DFT results

crystal & symmetry & system & method & remark & result \\
\hline
VSe & Cmcm & biaxial ε$_∥$ = +1%, (001) plane & MACE-MPA-0 (machine-learned potential) & doubtful: it relaxed to a cell whose proportions differ from the given one's by over 8% & energy relative to the unstrained cell 0.888 meV/atom; mean in-plane stress, positive in tension 0.808 GPa \\
Mg$_2$Zn$_3$CdO$_6$ & Cm & uniaxial [010] strain of -1.5% & PBEsol & - & energy relative to the unstrained cell 0.995 meV/atom; uniaxial stress, positive in tension -1.629 GPa \\
HgZnSTe & Pmm2 & +1.6% biaxial strain in the (001) plane, other dimensions held & Stillinger-Weber (force field) & - & energy relative to the unstrained cell 5.987 meV/atom; mean in-plane stress, positive in tension 2.177 GPa \\
scheelite-type HfGeO$_4$ & - & uniaxial [100] strain of -0.5% & PBE & - & energy relative to the unstrained cell 0.287 meV/atom; uniaxial stress, positive in tension -1.547 GPa \\
Ba$_2$ZrSnO$_6$ & P4/mmm & uniaxial [110] strain of -1% & rigid-ion Morse (force field) & - & energy relative to the unstrained cell 1.253 meV/atom; uniaxial stress, positive in tension -2.829 GPa \\
t-HfO$_2$ & - & uniaxial [001] strain of -2% & PBEsol & - & energy relative to the unstrained cell 4.914 meV/atom; uniaxial stress, positive in tension -7.088 GPa \\
spinel MgRh2O4 & Fd-3m & +1% biaxial strain in the (111) plane & PBEsol & - & energy relative to the unstrained cell 1.598 meV/atom; mean in-plane stress, positive in tension 2.534 GPa \\
Si$_5$Ge$_2$Sn$_3$ & R3m & biaxial ε$_∥$ = -4.5%, (0001) plane & PET-OMAD-S (machine-learned potential) & - & energy relative to the unstrained cell 31.91 meV/atom; mean in-plane stress, positive in tension -3.948 GPa \\
WMo$_2$Si$_6$ & C222 & -4.5% biaxial (001) strain at constant perpendicular cell length & PET-MAD-S 1.6 (machine-learned potential) & - & energy relative to the unstrained cell 88.38 meV/atom; mean in-plane stress, positive in tension -27.81 GPa \\
SrAl$_2$HfO$_6$ & Imm2 & -4.5% strain along [100], no Poisson relaxation & SevenNet-0+D3(BJ) (machine-learned potential) & - & energy relative to the unstrained cell 21.17 meV/atom; uniaxial stress, positive in tension -15.39 GPa \\
In4As3Sb & Cm & -1% biaxial strain in the (001) plane & PET-OMat-S (machine-learned potential) & - & energy relative to the unstrained cell 1.564 meV/atom; mean in-plane stress, positive in tension -0.803 GPa \\
TaNbP$_2$ & Imm2 & +1.6% biaxial (001) strain at constant perpendicular cell length & SevenNet-l3i5 (machine-learned potential) & - & energy relative to the unstrained cell 12.98 meV/atom; mean in-plane stress, positive in tension 7.861 GPa \\
Ta$_4$SeTe & - & freestanding sheet, +2.25% in-plane uniaxial strain perpendicular to the shortest lattice vector, other dimensions fixed & PBE & - & energy relative to the unstrained cell 4.347 meV/atom; uniaxial stress, positive in tension 3.363 N/m \\
Ba$_2$ZrTiO$_6$ & P4/mmm & uniaxial [110] strain of -1.5% & rigid-ion Morse (force field) & - & energy relative to the unstrained cell 2.459 meV/atom; uniaxial stress, positive in tension -3.811 GPa \\
WMo$_3$S$_8$ & P$\bar{6}$m2 & +2% biaxial (0001) strain at constant perpendicular cell length & PBE+D3(BJ) & - & energy relative to the unstrained cell 12.11 meV/atom; mean in-plane stress, positive in tension 5.374 GPa \\
FeBC & P6$_3$mc & biaxial ε$_∥$ = -0.5%, (11$\bar{2}$0) plane & PET-OMat-S (machine-learned potential) & - & energy relative to the unstrained cell 0.449 meV/atom; mean in-plane stress, positive in tension -1.848 GPa \\